{"formula": "tungsten carbide", "sg": "No. 187", "case": "free-standing [10-10] NW (diameter 0.97 nm), 36 atoms per repeat, as W18C18", "xc": "r²SCAN", "remark": "magnetic here, unlike the bulk, perhaps spuriously; functionals differ widely on its moments; another spin state competes", "density of states at the Fermi level [states/(eV atom)]": 0.286}
{"formula": "W", "sg": "Im-3m", "case": "randomly placed Zr atoms on W sites, 12.0 per 100 lattice sites", "xc": "LDA on PBEsol geometries", "density of states at the Fermi level [states/(eV atom)]": 0.42}
{"formula": "nickel monoaluminide", "sg": "No. 221", "case": "randomly distributed Rh_Ni substitutional defects, 2.8 per 100 lattice sites, or 6% of the Ni sites", "xc": "GGA-PBEsol", "density of states at the Fermi level [states/(eV atom)]": 0.42}
{"formula": "ZrN", "sg": "Fm-3m", "case": "randomly placed Ti atoms on Zr sites, 12.0 per 100 lattice sites, or 24% of the Zr sites", "xc": "r2SCAN on PBEsol geometries", "density of states at the Fermi level [states/(eV atom)]": 0.35}
{"formula": "AlPt", "sg": "No. 198", "case": "anti-site disordering, long-range order parameter 0.00, where 1 is ordered and 0 random", "xc": "GGA-PBEsol", "remark": "the lattice partly rebuilt itself on relaxing; a cell changed shape, which a film might not allow; not fully relaxed", "density of states at the Fermi level [states/(eV atom)]": 0.32, "E − E_perfect per atom [eV per atom]": 0.270}
{"formula": "copper dialuminide", "sg": "No. 140", "case": "randomly distributed Rh_Cu substitutional defects, 11.9 per 100 lattice sites, or 36% of the Cu sites", "xc": "LDA on PBEsol geometries", "density of states at the Fermi level [states/(eV atom)]": 0.40}
{"formula": "Al3Pd2", "sg": "No. 164", "case": "free-standing [2-1-10] NW (diameter 0.76 nm), 12 atoms per repeat, as Al7Pd5", "xc": "r²SCAN", "remark": "partly reconstructed from the ideal cut", "density of states at the Fermi level [states/(eV atom)]": 0.354}
{"formula": "titanium", "sg": "No. 194", "case": "free-standing [10-10] NW (diameter 0.59 nm), 8 atoms per repeat", "xc": "PBEsol on rescaled r2SCAN geometries", "remark": "partly reconstructed from the ideal cut", "density of states at the Fermi level [states/(eV atom)]": 1.23}
{"formula": "AlOs", "sg": "No. 221", "case": "freestanding 0.21 nm thick membrane with (110) surface orientation, made, 1 atomic layer", "xc": "RPBE on rescaled r2SCAN geometries", "remark": "the relaxation wasn't fully converged", "density of states at the Fermi level [states/(eV atom)]": 1.15}
{"formula": "vanadium trialuminide", "sg": "No. 139", "case": "anti-site disordering, D022 structure, long-range order parameter 0.00, where 1 is ordered and 0 random, begun with parallel moments", "xc": "GGA-PBEsol", "remark": "a cell changed shape, which a film might not allow", "density of states at the Fermi level [states/(eV atom)]": 0.61, "E − E_perfect per atom [eV per atom]": 0.190}
{"formula": "Al3Hf", "sg": "I4/mmm", "case": "free-standing 2.35 nm thick (112) film, D022 structure, 10 atomic layers", "xc": "PBEsol on rescaled r2SCAN geometries", "density of states at the Fermi level [states/(eV atom)]": 0.409}
{"formula": "ditungsten nitride", "sg": "No. 141", "case": "freestanding 1.18 nm thick membrane with (001) surface orientation, made, 18 atomic layers, both faces W-terminated and cut 0.14 Å above the next N layer", "xc": "PBEsol + non-self-consistent spin-orbit coupling on rescaled r2SCAN geometries", "density of states at the Fermi level [states/(eV atom)]": 0.646}
{"formula": "Rh", "sg": "Fm-3m", "case": "randomly placed Pt atoms on Rh sites, 5.8 per 100 lattice sites", "xc": "r2SCAN on PBEsol geometries", "density of states at the Fermi level [states/(eV atom)]": 1.2}
{"formula": "platinum dialuminide", "sg": "No. 225", "case": "freestanding 0.83 nm thick membrane with (110) surface orientation, made, 4 atomic layers", "xc": "PBEsol + non-self-consistent spin-orbit coupling on rescaled r2SCAN geometries", "density of states at the Fermi level [states/(eV atom)]": 0.468}
{"formula": "Co2Si", "sg": "Pnma", "case": "randomly placed Si vacancies, 6.2 per 100 lattice sites, or 19% of the Si sites, begun with parallel moments", "xc": "GGA-PBEsol", "remark": "any ferromagnetism of this host is weak, and may not be real; not fully relaxed", "density of states at the Fermi level [states/(eV atom)]": 1.0}
{"formula": "titanium trialuminide", "sg": "No. 139", "case": "randomly distributed Ti_Al substitutional defects, D022 structure, 6.2 per 100 lattice sites, or 8% of the Al sites, begun with parallel moments", "xc": "LDA on PBEsol geometries", "remark": "relaxed without spin", "density of states at the Fermi level [states/(eV atom)]": 0.59}
{"formula": "amorphous Co50Mo50 (a-Co50Mo50)", "case": "melt-quenched, begun with parallel moments", "xc": "r2SCAN on PBEsol geometries", "remark": "this functional tends to overestimate metals' moments; a learned potential made the glass", "density of states at the Fermi level [states/(eV atom)]": 0.96}
{"formula": "molybdenum", "sg": "No. 229", "case": "randomly distributed Zn_Mo substitutional defects, 12.0 per 100 lattice sites", "xc": "LDA on PBEsol geometries", "density of states at the Fermi level [states/(eV atom)]": 0.61}
{"formula": "molybdenum phosphide", "sg": "No. 187", "case": "freestanding 1.13 nm thick membrane with (11-20) surface orientation, made, 7 atomic layers, with 5.6 O atoms/nm² adsorbed in an ordered layer on the top face", "xc": "r²SCAN", "remark": "magnetic here, unlike the bulk, perhaps spuriously; functionals differ widely on its moments", "density of states at the Fermi energy per conductor atom [states/(eV atom)]": 0.378}
{"formula": "Ir", "sg": "Fm-3m", "case": "randomly placed Zn atoms on Ir sites, 12.0 per 100 lattice sites", "xc": "r2SCAN on PBEsol geometries", "density of states at the Fermi level [states/(eV atom)]": 0.82}
{"formula": "tantalum phosphide", "sg": "No. 109", "case": "free-standing [110] NW (diameter 1.57 nm), 58 atoms per repeat, as Ta29P29", "xc": "r²SCAN", "remark": "partly reconstructed from the ideal cut; magnetic here, unlike the bulk, perhaps spuriously; another spin state competes", "density of states at the Fermi level [states/(eV atom)]": 0.352}
{"formula": "AlSc", "sg": "No. 221", "case": "free-standing [111] NW (diameter 0.58 nm), 8 atoms per repeat, as Al4Sc4", "xc": "RPBE on rescaled r2SCAN geometries", "remark": "partly reconstructed from the ideal cut", "density of states at the Fermi level [states/(eV atom)]": 0.737}
{"formula": "Al3Ru2", "sg": "No. 139", "case": "freestanding 0.36 nm thick membrane with (101) surface orientation, made, 6 atomic layers, both faces Al-terminated and cut 0.58 Å above the next Al layer", "xc": "PBEsol on rescaled r2SCAN geometries", "remark": "partly reconstructed from the ideal cut", "density of states at the Fermi level [states/(eV atom)]": 0.388}
{"formula": "tantalum", "sg": "No. 229", "case": "randomly distributed Ag_Ta substitutional defects, 3.0 per 100 lattice sites", "xc": "GGA-PBEsol", "density of states at the Fermi level [states/(eV atom)]": 1.1}
{"formula": "cobalt monosilicide", "sg": "No. 198", "case": "freestanding 1.75 nm thick membrane with (100) surface orientation, made, 32 atomic layers, both faces Co/Si-terminated and cut 0.87 Å above the next Co/Si layer, with 5.2 N atoms/nm² adsorbed in an ordered layer on the top face", "xc": "PBEsol on rescaled r2SCAN geometries", "remark": "functionals differ widely on its moments", "density of states at the Fermi energy per conductor atom [states/(eV atom)]": 0.396}
{"formula": "aluminum", "sg": "No. 225", "case": "randomly distributed Mo_Al substitutional defects, 5.8 per 100 lattice sites", "xc": "LDA on PBEsol geometries", "density of states at the Fermi level [states/(eV atom)]": 0.41}
{"formula": "hafnium nitride", "sg": "No. 225", "case": "free-standing [100] NW (diameter 1.02 nm), 32 atoms per repeat, as Hf16N16", "xc": "RPBE on rescaled r2SCAN geometries", "density of states at the Fermi level [states/(eV atom)]": 0.703}
{"formula": "AlCu3", "sg": "No. 59", "case": "freestanding 0.63 nm thick membrane with (100) surface orientation, made, with the a axis shorter than b, 3 atomic layers", "xc": "RPBE on rescaled r2SCAN geometries", "density of states at the Fermi level [states/(eV atom)]": 0.405}
{"formula": "TaN", "sg": "Fm-3m", "case": "free-standing 0.65 nm diameter [111] nanowire, 24 atoms per repeat, as Ta12N12", "xc": "r²SCAN", "remark": "partly reconstructed from the ideal cut; magnetic here, unlike the bulk, perhaps spuriously; functionals differ widely on its moments; another spin state competes", "N(E_F) (with broadening, E_F within the gap) [states/(eV atom)]": 0.0051}
{"formula": "nickel monosilicide", "sg": "No. 62", "case": "randomly distributed Ir_Ni substitutional defects, 3.1 per 100 lattice sites, or 6% of the Ni sites", "xc": "GGA-PBEsol", "density of states at the Fermi level [states/(eV atom)]": 0.27}
{"formula": "cobalt disilicide", "sg": "No. 225", "case": "carbon atoms inserted at random interstitial positions, 2.9 per 100 lattice sites, begun near sites of Co, with those atoms pushed between the sites instead", "xc": "LDA on PBEsol geometries", "density of states at the Fermi level [states/(eV atom)]": 0.25}
{"formula": "triniobium aluminide", "sg": "No. 223", "case": "free-standing [100] NW (diameter 0.42 nm), 4 atoms per repeat, as AlNb3", "xc": "RPBE on rescaled r2SCAN geometries", "N(E_F) (with broadening, E_F within the gap) [states/(eV atom)]": 0.0029}